With r2SCAN + spin-orbit coupling, we obtain for HLi (No. 225) a valence-band spin splitting of 0.00 meV, a valence-band spin-splitting constant of 0.00 eV Å, a spin splitting Δ$_{CB}$ of 0.00 meV and a conduction-band spin-splitting constant α of 0.00 eV Å.
With r2SCAN + spin-orbit coupling, we obtain for C6H14Cl3N2NaO8 (P-1) a valence-band spin splitting of 0.00 meV, a valence-band spin-splitting constant of 0.00 eV Å, a spin splitting Δ$_{CB}$ of 0.00 meV and a conduction-band spin-splitting constant α of 0.00 eV Å.